Pb on the Si site in 3C-SiC in F-43m, No. 216 (electrically neutral, 1x10^20 defects/cc) was studied in HSE06 (partly with r²SCAN force constants) + T-matrix and Boltzmann transport (remark: the same calculation in r2SCAN missed its lab check; from a small supercell, whose images affect the defect strongly), where its κ_lat(200 K) equals 208 W/mK, its κ_lat(400 K) equals 152 W/mK and its κ_lat(600 K) equals 116 W/mK.